First-principles data

compound	case	functional	remark	log10 of the net rate per site in s⁻¹, ignoring competing reactions (150 °C)	log10 of the net rate per site in s⁻¹, ignoring competing reactions (250 °C)	log10 of the net rate per site in s⁻¹, ignoring competing reactions (350 °C)	log10 of the net rate per site in s⁻¹, ignoring competing reactions (450 °C)
AlN(0001) slab in which three of every four top aluminum atoms carry NH₂ and the fourth carries NH₃	reaction N-H* + RuCpEt(CO)2 → N-Ru(C5H5)(CO)2* + C2H6 (RuCpEt(CO)2 = dicarbonyl(cyclopentadienyl)(ethyl)ruthenium), A = 1.00 nm², P = 10 Pa	transition-state theory on r²SCAN+rVV10	this method missed its lab check on sticking probabilities; a lower path may exist; the polar slab has an unscreened field; with estimated vibrations	-26.5	-21.5	-18.0	-15.5